- Cs2HgPdCl6 (I4/mmm): r2SCAN+rVV10 rms displacement at 298 K (Cs, c) 0.176 Å, rms displacement at 298 K (Cs, perpendicular to c) 0.169 Å, rms displacement at 298 K (Hg, c) 0.119 Å, rms displacement at 298 K (Hg, perpendicular to c) 0.135 Å, rms displacement at 298 K (Pd, c) 0.119 Å, rms displacement at 298 K (Pd, perpendicular to c) 0.113 Å
- Cu2ZnMnTe4 (I-42m): r2SCAN+rVV10 rms displacement at 298 K (Cu, c) 0.156 Å, rms displacement at 298 K (Cu, perpendicular to c) 0.146 Å, rms displacement at 298 K (Zn, c) 0.151 Å, rms displacement at 298 K (Zn, perpendicular to c) 0.153 Å, rms displacement at 298 K (Mn, c) 0.143 Å, rms displacement at 298 K (Mn, perpendicular to c) 0.144 Å
- LaBS3 (P21/m): DFT-r2SCAN rms displacement at 298 K (S, a) 0.111 Å, rms displacement at 298 K (S, b) 0.114 Å, rms displacement at 298 K (S, c) 0.146 Å
- Ba2CaCu2ZnO6 (P4/mmm): DFT-r2SCAN rms displacement at 298 K (Zn, c) 0.097 Å, rms displacement at 298 K (Zn, perpendicular to c) 0.120 Å, rms displacement at 298 K (O, c) 0.107 Å, rms displacement at 298 K (O, perpendicular to c) 0.101 Å
- SrZnNi(PO4)2 (P-1): r2SCAN+U rms displacement at 298 K (Ni, a) 0.071 Å, rms displacement at 298 K (Ni, b) 0.077 Å, rms displacement at 298 K (Ni, c) 0.076 Å, rms displacement at 298 K (P, a) 0.064 Å, rms displacement at 298 K (P, b) 0.073 Å, rms displacement at 298 K (P, c) 0.072 Å
- La2InSbO7 (Imma): DFT-r2SCAN rms displacement at 298 K (La, a) 0.075 Å, rms displacement at 298 K (La, b) 0.071 Å, rms displacement at 298 K (La, c) 0.074 Å, rms displacement at 298 K (In, a) 0.063 Å, rms displacement at 298 K (In, b) 0.061 Å, rms displacement at 298 K (In, c) 0.062 Å
- Cs2UO2Cl4 (C2/m): r2SCAN+rVV10 rms displacement at 298 K (O, a) 0.166 Å, rms displacement at 298 K (O, b) 0.220 Å, rms displacement at 298 K (O, c) 0.171 Å, rms displacement at 298 K (Cl, a) 0.169 Å, rms displacement at 298 K (Cl, b) 0.165 Å, rms displacement at 298 K (Cl, c) 0.174 Å
- YSnF7 (P21/c): DFT-r2SCAN rms displacement at 298 K (F, a) 0.120 Å, rms displacement at 298 K (F, b) 0.124 Å, rms displacement at 298 K (F, c) 0.119 Å
- Cu2(AsO4)Cl (P21/m): DFT-r2SCAN rms displacement at 298 K (O, a) 0.112 Å, rms displacement at 298 K (O, b) 0.116 Å, rms displacement at 298 K (O, c) 0.095 Å, rms displacement at 298 K (Cl, a) 0.093 Å, rms displacement at 298 K (Cl, b) 0.120 Å, rms displacement at 298 K (Cl, c) 0.106 Å
- FeAl2 (Fddd): DFT-r2SCAN rms displacement at 298 K (Fe, a) 0.067 Å, rms displacement at 298 K (Fe, b) 0.064 Å, rms displacement at 298 K (Fe, c) 0.060 Å, rms displacement at 298 K (Al, a) 0.075 Å, rms displacement at 298 K (Al, b) 0.080 Å, rms displacement at 298 K (Al, c) 0.071 Å
- Pd21Ge8 (I4_1/a): DFT-r2SCAN rms displacement at 298 K (Pd, c) 0.097 Å, rms displacement at 298 K (Pd, perpendicular to c) 0.098 Å, rms displacement at 298 K (Ge, c) 0.086 Å, rms displacement at 298 K (Ge, perpendicular to c) 0.097 Å
- ordered Mg0.75Zn0.25O (Pmmm): DFT-r2SCAN rms displacement at 298 K (Mg, a) 0.064 Å, rms displacement at 298 K (Mg, b) 0.065 Å, rms displacement at 298 K (Mg, c) 0.065 Å, rms displacement at 298 K (Zn, a) 0.070 Å, rms displacement at 298 K (Zn, b) 0.065 Å, rms displacement at 298 K (Zn, c) 0.068 Å
- ScIn(PO4)2 (I-4m2): DFT-r2SCAN rms displacement at 298 K (Sc, c) 0.059 Å, rms displacement at 298 K (Sc, perpendicular to c) 0.066 Å, rms displacement at 298 K (In, c) 0.056 Å, rms displacement at 298 K (In, perpendicular to c) 0.065 Å, rms displacement at 298 K (P, c) 0.051 Å, rms displacement at 298 K (P, perpendicular to c) 0.063 Å
- Cu2MgSnTe4 (P-42m): r2SCAN+rVV10 rms displacement at 298 K (Te, c) 0.113 Å, rms displacement at 298 K (Te, perpendicular to c) 0.117 Å
- β-tellurium trioxide: DFT-r2SCAN rms displacement at 298 K (Te, c) 0.047 Å, rms displacement at 298 K (Te, perpendicular to c) 0.049 Å, rms displacement at 298 K (O, c) 0.077 Å, rms displacement at 298 K (O, perpendicular to c) 0.071 Å
- sodium iron phosphate (NaFePO4) (Pnma): r2SCAN+U rms displacement at 298 K (Na, a) 0.138 Å, rms displacement at 298 K (Na, b) 0.105 Å, rms displacement at 298 K (Na, c) 0.092 Å, rms displacement at 298 K (Fe, a) 0.077 Å, rms displacement at 298 K (Fe, b) 0.080 Å, rms displacement at 298 K (Fe, c) 0.085 Å